Crystal	System	Functional	Remark	Quadrupole coupling C_Q of ¹⁷O [MHz]
a-InGaZnO4 model prepared by cooling at 270 K/ps	O atom (bonded to 2 Ga and 1 Zn; 3.91 Å from the defect) at an O vacancy (charge +2; the missing O was bonded to 2 Ga and 1 Zn; nearest metals Ga at 2.1 Å, Ga at 2.7 Å, Zn at 2.7 Å, Ga at 3.4 Å and Zn at 3.9 Å)	LAK on r2SCAN geometries	such values missed their lab check; a learned potential made the glass	4.95